Simulation summary

Zr4Al3 (P6/mmm), interstitial Zr; DFT-PBEsol (remark: the same calculation in r2SCAN missed its lab check on diffusion in compounds; its lowest form is Zr on Al's site plus Al interstitial; a lower path may exist); in-plane migration energy E_m (⊥ c): 0.27 eV; basal-plane diffusion activation energy Q, E_f + E_m, stoichiometric composition at 300 °C: 4.93 eV; in-plane (basal) migration barrier E_m (reference: lowest metastable intermediate on the path): 0.17 eV; migration barrier along c: 0.78 eV; c-axis diffusion activation energy Q, E_f + E_m, stoichiometric composition at 300 °C: 5.44 eV; diffusion barrier along [001] with the lowest metastable state along the pathway as the energy zero: 0.68 eV
intermediate in the gas-phase ligand metathesis TiBr₄ + Al(C₂H₅)₃ → Ti(C₂H₅)Br₃ + Al(C₂H₅)₂Br, in the singlet state, with the new bonds and those yet to be cleaved; ωB97X-D3(BJ); entropy with respect to the infinitely separated reactants (298 K, 1 bar): -197.9 J/(mol K); Ti···Al separation in the additional bonding contact between the reactants: 2.63 Å; Mayer bond order of the additional Ti–Al bond between the two reactants: 0.23; Ti···C separation in the additional bonding contact between the reactants: 2.47 Å; Mayer bond order of the additional Ti–C bond between the two reactants: 0.46; Hirshfeld charge of the first reactant fragment: -0.14 e
aqueous cleavage of the Zn-O bond of Zn(OH)(H2O)2-OSn(OH)3 (a cluster model of an oxide of In, Ga, Zn or Sn, such as IGZO or ITO) by HF with H3O⁺, explicit solvation by 3 extra waters, 1 molar etchant in preassociated form, bond from metal to entering group formed first; PBE0-D3(BJ)/SMD//B3LYP-D4 (remark: this method missed its lab check; the metal has fewer neighbors than in many solids, so may react far more easily than its film; the metal may hold too few waters; ωB97M-V's barriers on metals are below measured ones; forms with a further bridge, which can be much lower, were left out); Gibbs free energy barrier at 25 °C (largest rise from the reactants or any preceding minimum): 16.8 kJ mol⁻¹; log10 of the Eyring rate constant per bond (s⁻¹) at 25 °C and 1 M preassociated etchant: 9.9
H₂O₂-mediated oxidation of the Ge–Ge bond of GeH(GeH₃)(SiH₃)-GeH₃ (a molecular model of SiGe) in water, one-step oxidation, [etchant] = 1 M, 3 extra explicit H2O; PBE0-D3(BJ)/SMD//B3LYP-D4 (remark: this method missed its lab check); Gibbs energy change ΔG for forming the prereaction complex from the separated reactants at 25 °C: 24.9 kJ mol⁻¹; Gibbs energy of the transition state relative to the separated reactants (2 Ge-O bonds form, Ge-Ge breaks, O-O breaks and H transfer, 25 °C): 157.0 kJ/mol; ΔG(separated reactants → product complex) at 25 °C: -303.9 kJ mol⁻¹
single Co adatom on monolayer h-BN; DFT-PBEsol (remark: the same calculation in r2SCAN+rVV10 missed its lab check on metal adatoms); adsorption energy referenced to the isolated gas-phase atom (negative if bound): -0.899 eV
zinc-blende gallium(III) arsenide (F4̄3m), interstitial Zn atom (Znᵢ), defects of charge +2 at 1×10²⁰ cm⁻³, 300 K, single-mode relaxation time approximation, no scattering by free electrons or holes; r2SCAN + T-matrix and Boltzmann transport (remark: this method missed its lab check on dopants that give free carriers; the defect's scattering is probably a little low); cut-off frequency below which phonon modes account for 50% of the lattice heat conduction: 1.4 THz; cutoff phonon mean free path for 50% accumulation of κ_lat: 220 nm
ordered Ge₀.₂₅Si₀.₇₅ (P4̄m2), Ag-for-Ge substitution (AgGe), chemically ordered alloy; hybrid DFT (HSE06) (remark: less sure for a partly filled d or f shell; this method missed its lab check); ε(+/0) − E_v: 0.27 eV; E_c − ε(+/0): 0.65 eV; ε(0/−) − E_v: 0.56 eV; E_c − ε(0/−): 0.36 eV
free pair of neutral carbon and chlorine atoms, pair potential normalized to the Coulomb repulsion of the bare nuclei, lowest electronic state obtained; scalar-relativistic r2SCAN (remark: not checked against measurements); Coulomb screening function at an internuclear distance of 0.1 Å: 0.527; Coulomb screening function at an internuclear distance of 0.125 Å: 0.463; Coulomb screening function at an internuclear distance of 0.15 Å: 0.412; Coulomb screening function at an internuclear distance of 0.2 Å: 0.333; Coulomb screening function at an internuclear distance of 0.25 Å: 0.270; Coulomb screening function at an internuclear distance of 0.3 Å: 0.217
Cl adatom on Ir(111) precovered with 7.8 Cl atoms per nm², 1.03 nm² of surface per periodic cell; rev-vdW-DF2 (remark: the search may have missed a lower arrangement of the layer); adsorbate net charge from Bader charge analysis: -0.31 e; ΔWF on adsorption: 0.02 eV; highest harmonic vibrational frequency of the adsorbate: 247 1/cm
Ta(NtBu)(NEt2)3 adsorbed on β-Si3N4(0001) with 6.0 F and 6.0 NH per nm², adsorbed as the whole molecule, 0.67 per square nanometre; r2SCAN+rVV10; Q_Bader(adsorbate), net: 0.05 e; change in vacuum level on adsorption: -0.16 eV
atomic F adsorbed on Ni/Si-terminated NiSi(010) (axes b < a < c); optB88-vdW//rev-vdW-DF2 (remark: the same calculation in rev-vdW-DF2 missed its lab check); E_ad (negative = bound): -5.44 eV; energy of formation from HF(g) and H₂(g): -1.65 eV
H atom transfer from adsorbed CH₂CNCH to the Al-terminated RuAl(100) surface, leaving CH₂CNC*; optB88-vdW//rev-vdW-DF2 (remark: the same calculation in rev-vdW-DF2 missed its lab check; the program warned about an electronic state; the barrier may be far too high, as the path may not begin at the reactant's lowest pose); E_TS − E_IS, with the adsorbed reactant as initial state: 1.40 eV
gas-phase reaction Ir(acac)(cod) → Ir(cod) + acac, acac: acetylacetonate, cod: 1,5-cyclooctadiene; r2SCAN-D4//PBE0-D3(BJ) (remark: not checked against measurements); heat of reaction, ΔH, at 298 K: 491.1 kJ mol⁻¹
zinc-blende gallium(III) antimonide, Hf-for-Ga substitution (HfGa); hybrid DFT (HSE06); nearest-neighbor Hf-Ga distance (charge state 0): 2.81 Å; Hf displacement from the ideal lattice site, charge state 0: 2.44 Å; nearest-neighbor Hf-Ga distance (charge state -1): 2.79 Å; Hf displacement from the ideal lattice site, charge state -1: 2.46 Å
B2 LuMg (Pm3̄m), cell and coordinates from the r²SCAN meta-GGA; r2SCAN + Boltzmann transport with a constant mean free path (remark: this method missed its lab check; the mean Hall coefficient's sign depends on the scattering that is assumed; the bands' parts of the mean Hall coefficient nearly cancel, so unequal scattering could change even its sign); ordinary R_H (295 K, B → 0): 0.431 ×10⁻¹⁰ m³/C
gas-phase dissociative ionization e⁻ + BMeCl → BMe⁺ + Cl + 2 e⁻; r2SCAN-D4//ωB97X-D3(BJ) (remark: not checked against measurements); thermochemical threshold E_th(0 K): 12.87 eV
vacuum-separated HfO₂ (110) slab containing 8 cation planes and constructed from the non-centrosymmetric orthorhombic structure (space group Pca2_1), polar axis [001], F-substituted surfaces, 2 O per 36 Å² on each face exchanged for 2 F apiece; r2SCAN on r2SCAN+rVV10 geometries (remark: not checked against measurements); specific surface energy (mean of both faces, relative to the crystal and free HF and H2O at 0 K): -0.52 J m⁻²; E − E_ref (ref.: bulk monoclinic P21/c with isolated HF and H₂O at 0 K): -85.9 meV per cation; ΔE_bulk of the parent phase relative to the m-phase (P21/c): 61.7 meV per cation; total-energy change per oxygen atom of the bare film replaced by 2 F, with uptake of HF and release of H₂O (exothermic if negative): -2.666 eV; absolute electrostatic potential energy difference between the vacuum regions on either side of the slab: 0.01 eV
monolayer SnS2 on a polar monolayer of CuInP2Se6, √3×√3 on 1×1 cells, rotated by 30°, the polar layer strained to fit, the polar layer's dipole away from SnS2, which lies on its side without the Cu; rev-vdW-DF2 (remark: not checked against measurements); absolute VBM position (referenced to the vacuum above): -6.000 eV; CBM energy referenced to the top-surface vacuum level: -5.409 eV
a free-standing (11-20) film of 2 cation layers cut from α (corundum, R-3c) Al2O3, indexed on a 4.8 × 4.8 × 13.0 Å cell, bare; LDA on r2SCAN+rVV10 geometries (remark: not checked against measurements; it may have no barrier to the lower form; only metastable); specific surface energy (mean of both faces): 2.29 J m⁻²; energy relative to the bulk α (corundum, R-3c) phase: 1272.1 meV per cation; absolute electrostatic potential energy difference between the vacuum regions on either side of the slab: 0.00 eV
tetraboron carbide (Cm), Sb-for-C substitution (SbC), at the 2a Wyckoff position with 6 B nearest neighbours, average distance 1.74 Å; r2SCAN with HSE06 band edges (remark: the host's gap may be too narrow; this method missed its lab check); ε(+/−) − E_v: 2.94 eV; E_c − ε(+/−): 0.86 eV
gaseous GeH⁺, singlet, cation of: germylidyne radical; ωB97X-D3(BJ); E_ZPE: 0.128 eV; ω_e: 2068 1/cm
gaseous tetrakis(dimethylamido)titanium (Ti(NMe2)4), C atom (bonded to 3 H and N; one of 8 alike), molecule in vacuo; r2SCAN on r2SCAN+rVV10 geometries; Bader effective charge of carbon in the ground state: 0.41 e; C Bader charge (core-hole state, incl. hole charge): -0.73 e; spread of initial-state C 1s binding-energy shifts over like sites (maximum minus minimum): 0.11 eV
InGaZnO₄ in the amorphous state, O atom (bonded to 1 In and 2 Ga; 2.67 Å from the defect) at interstitial H (charge -1; as H on metal; nearest metals In at 1.9 Å, Ga at 2.0 Å, Zn at 2.6 Å, Ga at 3.1 Å and Zn at 3.4 Å); HSE06 on r2SCAN geometries (remark: such values missed their lab check; a learned potential made the glass; usually not the lowest form at this charge); ¹⁷O quadrupole coupling constant (C_Q): 4.69 MHz
AlMe2Cl adsorbed on bare WC(0001), ending in W, coverage 1.14 per nm², reacted: split into AlC2H6 (on W) and Cl (on W), 1 Al-Cl bond opened; r2SCAN+rVV10 (remark: this method missed its lab check; counts from the monomer, though the vapour can be largely dimers; other products may be lower); reactive adsorption energy relative to the gas-phase molecule (negative = exothermic): -2.97 eV
Cl-covered Si(001)-2×1, strained by −3.0% in its plane, reaction Sn (second layer) + Si (top layer) → Sn (top layer) + Si (second layer) (direct exchange between the top two layers; the two bonded atoms swap places directly, with no adatom or vacancy to help), 2.22 nm² cell; HSE06-D3(BJ)//r2SCAN+rVV10 (remark: not checked against measurements); forward activation energy: 2.55 eV; ΔE‡_rev: 2.62 eV; max(E_j − E_i) over all states i and later states j of the reaction path: 2.71 eV
hafnium orthosilicate (I4₁/amd), interstitial H atom (Hᵢ), charge 0, spin 1/2, about C2 symmetry, nucleus: Hf with 8 O at 2.11 to 2.29 Å, 2.87 Å from the atom with the most spin, mean of 2 alike; hybrid DFT (HSE06) (remark: this charge is never the stable one; the isotropic part lacks core polarization); isotropic component of the ¹⁷⁷Hf hyperfine tensor: -3.23 MHz; ¹⁷⁷Hf anisotropic hyperfine parameter b (A∥ = a + 2b): -0.07 MHz
an extra Al atom in hydrogenated amorphous silicon carbonitride (SiCN:H) with 39% H, charge +1, Fermi level at mid-gap, mean over cells' lowest sites; DD-PBE0 on r2SCAN geometries (remark: not checked against measurements; the glass is a bond-switching model; the glass settled further in some cells); dissolution energy with respect to a free Al atom: -3.25 eV
clean Si(001)-2×1 with −1.5% in-plane biaxial strain, reaction In (adatom) + Si (top layer) → In (top layer) + Si (adatom) (an adatom's exchange into the top layer), cell cross-section 2.29 nm² parallel to the surface; transition-state theory on RPBE//r2SCAN+rVV10 (remark: not checked against measurements); log10 of the rate constant in s⁻¹ at 400 °C: -0.1; log10 of the rate constant in s⁻¹ at 600 °C: 2.8; log10 of the rate constant in s⁻¹ at 800 °C: 4.6; log10 of the rate constant in s⁻¹ at 1000 °C: 5.8
Heusler CuAuZn₂, cell and coordinates from the r²SCAN meta-GGA; LAK (remark: the lattice has imaginary phonons at 295 K in one or more functionals); areal ballistic conductance for transport normal to the (001) plane: 0.928 ×10¹⁵ S/m²; areal ballistic conductance for transport normal to the (110) plane: 0.911 ×10¹⁵ S/m²; areal ballistic conductance for transport normal to the (111) plane: 0.946 ×10¹⁵ S/m²
In-Ga-Zn oxide (amorphous, 1:3:6 metal atomic ratio), 7 In atoms, pristine structure from quench run 2; LAK on r2SCAN geometries (remark: such values missed their lab check, which had only other elements; a learned potential made the glass); mean absolute ¹¹⁵In quadrupolar coupling constant C_Q over all sites: 186 MHz; average magnitude of C_Q(¹¹⁵In) for the 3 In atoms bonded to 5 O: 189 MHz; average magnitude of C_Q(¹¹⁵In) for the 4 In atoms bonded to 6 O: 183 MHz
Pt3In7 (Im-3m), r2SCAN structure; DFT (r2SCAN); areal ballistic conductance for transport normal to the (001) plane: 0.376 ×10¹⁵ S/m²; areal ballistic conductance for transport normal to the (110) plane: 0.348 ×10¹⁵ S/m²; areal ballistic conductance for transport normal to the (111) plane: 0.353 ×10¹⁵ S/m²
TaRuP (Pnma), r2SCAN-optimized geometry with lattice parameters b < a < c; LAK; areal ballistic conductance for transport normal to the (111) plane: 0.196 ×10¹⁵ S/m²